Simulation summary

RhPdPt₂ intermetallic [P4/mmm, tetragonal] was studied in r2SCAN, where its energy of formation equals 0.00 eV/atom.

Zr5Pt3Ga [P63/mcm] was studied in r2SCAN, where its energy of formation equals -0.86 eV/atom.

strontium lutetium thorium oxide (SrLu₂ThO₆) [P-3m1, trigonal] was studied in r2SCAN, where its energy of formation equals -3.67 eV/atom.

Within r2SCAN, Cd₂O₃Ra₃S₂ [R3m, rhombohedral] is found to have an energy of formation of -1.93 eV/atom.

cesium strontium trifluoride [Pnma, orthorhombic] was studied in r²SCAN+rVV10, where its energy of formation equals -3.72 eV/atom.

vanadium nickel boride (V₃Ni₂₀B₆) [Fm-3m, cubic] was studied in r2SCAN, where its energy of formation equals -0.31 eV/atom.

In experiments on MnCl2 (trigonal, R-3m), the formation enthalpy is -481 kJ/mol (298 K). Within PBE, MnCl2 [P-1] is found to have an energy of formation of -1.09 eV/atom.

V2MoZn [Fm-3m] was studied in r2SCAN, where its energy of formation equals -0.06 eV/atom.

Within r2SCAN, cesium tin chloride (CsSn₂Cl₅) [I4/mcm, tetragonal] is found to have an energy of formation of -1.48 eV/atom.

Within r2SCAN, KPd₃Pb₅ intermetallic [P6/mmm, hexagonal] is found to have an energy of formation of -0.24 eV/atom.

lithium thallium selenide (LiTlSe₂) [P-3m1, trigonal] was studied in r2SCAN, where its energy of formation equals -0.62 eV/atom.

Within r²SCAN+U+rVV10, rubidium copper manganese chloride (Rb₂CuMnCl₆) [Cmcm, orthorhombic] is found to have an energy of formation of -1.65 eV/atom.

Within PBE, Mg2Sb2O5 [C2/c] is found to have an energy of formation of -1.89 eV/atom.

GeHf₂O₆ [P-1, triclinic] was studied in r2SCAN, where its energy of formation equals -3.11 eV/atom.

Within r2SCAN, ClO₃Sr₂Tl [P-6m2, hexagonal] is found to have an energy of formation of -2.26 eV/atom.

magnesium scandium tantalum oxide (Mg₂ScTaO₆) [R3, rhombohedral] was studied in r2SCAN, where its energy of formation equals -3.27 eV/atom.